First-principles data

compound & space group & functional & result \\
\hline
BiCa$_{2}$O$_{4}$ & Pbam & DFT-r2SCAN & imaginary dielectric function ε$_{2}$ (interband only) at 0.5 eV 0.01; imaginary dielectric function ε$_{2}$ (interband only) at 0.75 eV 0.00; imaginary dielectric function ε$_{2}$ (interband only) at 1 eV 0.00; imaginary dielectric function ε$_{2}$ (interband only) at 1.25 eV 0.00; imaginary dielectric function ε$_{2}$ (interband only) at 1.5 eV 0.00; imaginary dielectric function ε$_{2}$ (interband only) at 2 eV 0.00 \\
AlCo$_{2}$Sc$_{2}$ & Immm & DFT-r2SCAN & bulk modulus B 113 GPa \\
PuLaO$_{2}$Te & I4mm & DFT-r2SCAN & ab-plane effective electron mass 2.4 m_0; electron effective mass along [001] 24 m_0 \\
InAu$_{6}$O$_{8}$Cl & Fm$\bar{3}$m & DFT-r2SCAN & average QTAIM atomic volume of Au 19.1 Å³; average QTAIM atomic volume of In 12.4 Å³; average QTAIM atomic volume of O 10.7 Å³; average QTAIM atomic volume of Cl 29.6 Å³ \\